Simulation summary

DFT-PBEsol gives cubic Na2LiRhH6(110) surface [Fm-3m, No. 225] (thickness t = 7.6 Å) an electron affinity of 2.7 eV.
SCAN+rVV10 predicts that orthorhombic Ca5NbN4F2 [Amm2, No. 38] has an electronic density of states near the Fermi level (within about 0.4 eV) of 0.195 states/eV per atom.